| crystal | case | theory | remark | result |
|---|---|---|---|---|
| wurtzite Al₀.₆₇Sc₀.₃₃N(0001) film sandwiched between Ta-terminated TaC(111) electrodes under short-circuit conditions | 8 cation monolayers, alloy ordered with zigzag chains of the minor cation, misfit taken up by straining the rocksalt TaC, atomically abrupt interfaces, no domain walls, numbering starts at the interface with negative polarization charge | r²SCAN+rVV10 | not checked against measurements | layer-averaged cation Bader charge (cation layer 7) 2.22 e; layer-averaged cation Bader charge (cation layer 8) 1.72 e |
| tetragonal BaTiO₃(001) thin film (space group P4mm) with iridium (001) top and bottom electrodes shorted together | 17 cation planes thick, ending in TiO2, fcc Ir strained to fit the film, abrupt single-domain model, planes counted from the interface that the polarization points away from | r²SCAN+rVV10 | not checked against measurements | layer-averaged cation Bader charge (cation layer 7) 2.30 e; layer-averaged cation Bader charge (cation layer 8) 1.56 e; layer-averaged cation Bader charge (cation layer 9) 2.30 e; layer-averaged cation Bader charge (cation layer 10) 1.56 e; layer-averaged cation Bader charge (cation layer 11) 2.30 e; layer-averaged cation Bader charge (cation layer 12) 1.56 e |
| ferroelectric Pca2_1 Hf₀.₅Zr₀.₅O₂(001) film sandwiched between Zr-terminated ZrB₂(0001) electrodes under short-circuit conditions | 8 cation planes thick, ordered alloy, AlB2-type ZrB2 strained to fit the film, abrupt single-domain model, polarization counted from cubic fluorite, planes counted from the interface that the polarization points away from | r²SCAN+rVV10 | not checked against measurements; the film became distorted at an interface | layer-averaged cation Bader charge (cation layer 7) 2.54 e; layer-averaged cation Bader charge (cation layer 8) 2.00 e |
| CoAl(110)/FE-ZrO₂(001) (Pca2_1)/CoAl(110) junction at zero bias (short circuit) | film thickness 8 cation planes, CsCl-type CoAl electrodes strained to the film, sharp interfaces, single domain, cubic fluorite reference for P, plane index increasing in the direction of P | r²SCAN+rVV10 | not checked against measurements; the electrode is strained by up to 6.5% | layer-averaged cation Bader charge (cation layer 7) 2.68 e; layer-averaged cation Bader charge (cation layer 8) 2.38 e |
| short-circuited SrRuO₃/BaTiO₃/SrRuO₃ (001) capacitor with a tetragonal P4mm film and SrO-terminated electrodes | 21 cation planes thick, ending in TiO2, cubic perovskite SrRuO3 strained to fit the film, abrupt single-domain model, planes counted from the interface that the polarization points away from | r²SCAN+rVV10 | not checked against measurements | layer-averaged cation Bader charge (cation layer 7) 2.30 e; layer-averaged cation Bader charge (cation layer 8) 1.56 e; layer-averaged cation Bader charge (cation layer 9) 2.30 e; layer-averaged cation Bader charge (cation layer 10) 1.56 e; layer-averaged cation Bader charge (cation layer 11) 2.30 e; layer-averaged cation Bader charge (cation layer 12) 1.56 e |
| tetragonal KNbO₃(001) thin film (space group P4mm) with rhodium (001) top and bottom electrodes shorted together | 17 cation planes thick, ending in KO, fcc Rh strained to fit the film, abrupt single-domain model, planes counted from the interface that the polarization points away from | r²SCAN+rVV10 | not checked against measurements | layer-averaged cation Bader charge (cation layer 7) 0.83 e; layer-averaged cation Bader charge (cation layer 8) 2.86 e; layer-averaged cation Bader charge (cation layer 9) 0.83 e; layer-averaged cation Bader charge (cation layer 10) 2.86 e; layer-averaged cation Bader charge (cation layer 11) 0.83 e; layer-averaged cation Bader charge (cation layer 12) 2.86 e |
| wurtzite AlN(0001) film sandwiched between O-terminated RuO₂(101) electrodes under short-circuit conditions | 8 cation planes thick, rutile RuO2 strained to fit the film, single domain, planes counted from the interface that the polarization points away from | r²SCAN+rVV10 | not checked against measurements; an electrode reconstructed; an interface reacted | layer-averaged cation Bader charge (cation layer 7) 2.40 e; layer-averaged cation Bader charge (cation layer 8) 2.37 e |
| ferroelectric Pca2_1 ZrO₂(001) film sandwiched between Hf-terminated HfN(111) electrodes under short-circuit conditions | single-domain film with 8 cation layers, abrupt contacts to rock-salt HfN strained to the film's lattice, zero of polarization at cubic fluorite, first layer at the contact that the polarization points away from | r²SCAN+rVV10 | not checked against measurements | layer-averaged cation Bader charge (cation layer 7) 2.64 e; layer-averaged cation Bader charge (cation layer 8) 1.95 e |
| short-circuited SrVO₃(001)/Hf₀.₅Zr₀.₅O₂(001)/SrVO₃(001) capacitor with a polar Pca2_1 film and SrO-terminated electrodes | 8 cation planes thick, ordered alloy, cubic perovskite SrVO3 strained to fit the film, abrupt single-domain model, polarization counted from cubic fluorite, planes counted from the interface that the polarization points away from | r²SCAN+rVV10 | not checked against measurements; the electrode is strained by up to 6.8% | layer-averaged cation Bader charge (cation layer 7) 2.67 e; layer-averaged cation Bader charge (cation layer 8) 2.60 e |
| wurtzite GaN(0001) capacitor with B-terminated ZrB₂(0001) electrodes under short-circuit boundary conditions | 8-cation-layer film, ZrB₂ (AlB₂ structure) strained to the film lattice, abrupt monodomain model, polarization pointing from the first layer to the last | r²SCAN+rVV10 | not checked against measurements | layer-averaged cation Bader charge (cation layer 7) 1.62 e; layer-averaged cation Bader charge (cation layer 8) 1.44 e |
| short-circuited SrRuO₃/PbTiO₃/SrRuO₃ (001) capacitor with a tetragonal P4mm film and RuO₂-terminated electrodes | 17 cation planes thick, ending in PbO, cubic perovskite SrRuO3 strained to fit the film, abrupt single-domain model, planes counted from the interface that the polarization points away from | r²SCAN+rVV10 | not checked against measurements | layer-averaged cation Bader charge (cation layer 7) 1.43 e; layer-averaged cation Bader charge (cation layer 8) 2.31 e; layer-averaged cation Bader charge (cation layer 9) 1.43 e; layer-averaged cation Bader charge (cation layer 10) 2.31 e; layer-averaged cation Bader charge (cation layer 11) 1.43 e; layer-averaged cation Bader charge (cation layer 12) 2.31 e |
| MFM capacitor of tetragonal (P4mm) PbTiO₃ (001) with its VN(001) top and bottom electrodes shorted | 17 cation planes thick, ending in PbO, rock-salt VN strained to fit the film, abrupt single-domain model, planes counted from the interface that the polarization points away from | r²SCAN+rVV10 | not checked against measurements; the electrode is strained by up to 5.3% | layer-averaged cation Bader charge (cation layer 7) 1.42 e; layer-averaged cation Bader charge (cation layer 8) 2.28 e; layer-averaged cation Bader charge (cation layer 9) 1.43 e; layer-averaged cation Bader charge (cation layer 10) 2.28 e; layer-averaged cation Bader charge (cation layer 11) 1.43 e; layer-averaged cation Bader charge (cation layer 12) 2.28 e |
| MFM capacitor of tetragonal (P4mm) BaTiO₃ (001) with its VN(001) top and bottom electrodes shorted | 17 cation planes thick, ending in BaO, rock-salt VN strained to fit the film, abrupt single-domain model, planes counted from the interface that the polarization points away from | r²SCAN+rVV10 | not checked against measurements | layer-averaged cation Bader charge (cation layer 7) 1.56 e; layer-averaged cation Bader charge (cation layer 8) 2.28 e; layer-averaged cation Bader charge (cation layer 9) 1.56 e; layer-averaged cation Bader charge (cation layer 10) 2.28 e; layer-averaged cation Bader charge (cation layer 11) 1.56 e; layer-averaged cation Bader charge (cation layer 12) 2.29 e |
| a shorted capacitor of wurtzite Al0.67Sc0.33N (0001) between N-ended ZrN(111) electrodes | 8 cation planes thick, ordered alloy with zigzag chains of the rarer cation, rock-salt ZrN strained to fit the film, abrupt single-domain model, planes counted from the interface that the polarization points away from | r²SCAN+rVV10 | not checked against measurements; an electrode reconstructed | layer-averaged cation Bader charge (cation layer 7) 2.23 e; layer-averaged cation Bader charge (cation layer 8) 2.24 e |
| wurtzite-phase Al₀.₆₇Sc₀.₃₃N(0001) layer between two aluminum (111) contacts held at the same potential | 8 cation planes thick, ordered alloy with zigzag chains of the rarer cation, fcc Al strained to fit the film, abrupt single-domain model, with 1/3 N removed for each outermost cation at its top interface, polarized away from the top interface, planes counted from the interface that the polarization points away from | r²SCAN+rVV10 | not checked against measurements | layer-averaged cation Bader charge (cation layer 7) 2.23 e; layer-averaged cation Bader charge (cation layer 8) 2.05 e |
| short-circuited V(110)/ZrO₂(001)/V(110) capacitor with a polar Pca2_1 film | 8 cation planes thick, bcc V strained to fit the film, abrupt single-domain model, polarization counted from cubic fluorite, planes counted from the interface that the polarization points away from | r²SCAN+rVV10 | not checked against measurements | layer-averaged cation Bader charge (cation layer 7) 2.65 e; layer-averaged cation Bader charge (cation layer 8) 2.05 e |
| wurtzite ZnO(0001) film sandwiched between Si-terminated CoSi₂(111) electrodes under short-circuit conditions | 8 cation planes thick, fluorite-type CoSi2 strained to fit the film, abrupt single-domain model, planes counted from the interface that the polarization points away from | r²SCAN+rVV10 | not checked against measurements; an electrode reconstructed | layer-averaged cation Bader charge (cation layer 7) 1.26 e; layer-averaged cation Bader charge (cation layer 8) 1.06 e |
| MFM capacitor of tetragonal (P4mm) PbTiO₃ (001) with its Ir-terminated IrAl(001) top and bottom electrodes shorted | 16 cation planes thick, ending in TiO2 below and PbO above, CsCl-type IrAl strained to fit the film, abrupt single-domain model, polarized toward the top interface, planes counted from the interface that the polarization points away from | r²SCAN+rVV10 | not checked against measurements; the electrode is strained by up to 8.3% | layer-averaged cation Bader charge (cation layer 7) 2.28 e; layer-averaged cation Bader charge (cation layer 8) 1.43 e; layer-averaged cation Bader charge (cation layer 9) 2.28 e; layer-averaged cation Bader charge (cation layer 10) 1.43 e; layer-averaged cation Bader charge (cation layer 11) 2.29 e; layer-averaged cation Bader charge (cation layer 12) 1.43 e |
| IrAl(110)/FE-Hf₀.₅Zr₀.₅O₂(001) (Pca2_1)/IrAl(110) junction at zero bias (short circuit) | 8 cation planes thick, ordered alloy, CsCl-type IrAl strained to fit the film, abrupt single-domain model, polarization counted from cubic fluorite, polarized from bottom to top, with one O moved from the film's outermost layer into the electrode at the bottom interface, one per 79 Å², neutral cell, planes counted from the interface that the polarization points away from | r²SCAN+rVV10 | not checked against measurements | layer-averaged cation Bader charge (cation layer 7) 2.67 e; layer-averaged cation Bader charge (cation layer 8) 2.43 e |
| ferroelectric Pca2_1 Hf₀.₅Zr₀.₅O₂(001) film sandwiched between Ti-terminated TiN(111) electrodes under short-circuit conditions | 8 cation planes thick, ordered alloy, rock-salt TiN strained to fit the film, abrupt single-domain model, polarization counted from cubic fluorite, polarized from bottom to top, with one O vacancy between cation planes 7 and 8 from the bottom, on a site that is threefold in the bulk, one per 79 Å², neutral cell, planes counted from the interface that the polarization points away from | r²SCAN+rVV10 | not checked against measurements; the film became distorted at an interface | layer-averaged cation Bader charge (cation layer 7) 2.44 e; layer-averaged cation Bader charge (cation layer 8) 1.79 e |
| wurtzite-phase GaN(0001) layer between two iridium (111) contacts held at the same potential | monodomain ferroelectric 8 cation layers thick, fcc Ir strained to be commensurate with it, sharp interfaces, layers indexed from the interface where P points into the film | r²SCAN+rVV10 | not checked against measurements | layer-averaged cation Bader charge (cation layer 7) 1.61 e; layer-averaged cation Bader charge (cation layer 8) 1.40 e |
| short-circuited Mo(110)/Hf₀.₅Zr₀.₅O₂(001)/Mo(110) capacitor with a polar Pca2_1 film | 8 cation planes thick, ordered alloy, bcc Mo strained to fit the film, abrupt single-domain model, polarization counted from cubic fluorite, with Ti in place of all the outermost cations at its top interface, polarized toward the top interface, planes counted from the interface that the polarization points away from | r²SCAN+rVV10 | not checked against measurements | layer-averaged cation Bader charge (cation layer 7) 2.66 e; layer-averaged cation Bader charge (cation layer 8) 1.95 e |
| tetragonal BaTiO₃(001) thin film (space group P4mm) with aluminum (001) top and bottom electrodes shorted together | 17 cation planes thick, ending in BaO, fcc Al strained to fit the film, abrupt single-domain model, planes counted from the interface that the polarization points away from | r²SCAN+rVV10 | not checked against measurements; an electrode reconstructed | layer-averaged cation Bader charge (cation layer 7) 1.56 e; layer-averaged cation Bader charge (cation layer 8) 2.26 e; layer-averaged cation Bader charge (cation layer 9) 1.55 e; layer-averaged cation Bader charge (cation layer 10) 2.25 e; layer-averaged cation Bader charge (cation layer 11) 1.55 e; layer-averaged cation Bader charge (cation layer 12) 2.25 e |
| tetragonal BaTiO₃(001) thin film (space group P4mm) with platinum (001) top and bottom electrodes shorted together | 17 cation planes thick, ending in BaO, at -1% biaxial strain, fcc Pt strained to fit the film, abrupt single-domain model, planes counted from the interface that the polarization points away from | r²SCAN+rVV10 | not checked against measurements | layer-averaged cation Bader charge (cation layer 7) 1.56 e; layer-averaged cation Bader charge (cation layer 8) 2.28 e; layer-averaged cation Bader charge (cation layer 9) 1.56 e; layer-averaged cation Bader charge (cation layer 10) 2.28 e; layer-averaged cation Bader charge (cation layer 11) 1.56 e; layer-averaged cation Bader charge (cation layer 12) 2.28 e |